Simulation summary

Rb2K2Au4SeS3 (Imm2) was studied in PBEsol, where its mean electronic dielectric constant ε_∞ equals 4.792 and its orientationally averaged refractive index in the long-wavelength limit equals 2.189. MgZnCuInS4 (I-4) was studied in LDA (remark: doubtful), where its mean electronic dielectric constant ε_∞ equals 7.060 and its orientationally averaged refractive index in the long-wavelength limit equals 2.657.